crystal  space group  theory  result
BaH6N3Rb  #15  r²SCAN with spin–orbit coupling  r2SCAN-calculated gap including spin-orbit effects 2.62 eV
Sc2Ir3Ga  P-3m1  r2SCAN meta-GGA  electron occupation of the 3d subshell per scandium atom 1.9; centre of gravity of the occupied Sc 3d states with respect to the Fermi energy -3.21 eV; electron occupation of the 5d subshell per iridium atom 8.1; centre of gravity of the occupied Ir 5d states with respect to the Fermi energy -3.22 eV; electron occupation of the 4s subshell per gallium atom 1.2; centre of gravity of the occupied Ga 4s states with respect to the Fermi energy -7.81 eV